With r2SCAN+rVV10 shifted to the HSE06 gap, we obtain for CdKAsBr6 in P312, No. 149 a long-wavelength refractive index of 2.08, an optical dielectric constant of 4.33, a refractive index at a wavelength of 589 nm of 2.19, a static electronic birefringence of 0.031, a birefringence value (Δn) at λ = 589 nm of 0.043 and a Vd of 12.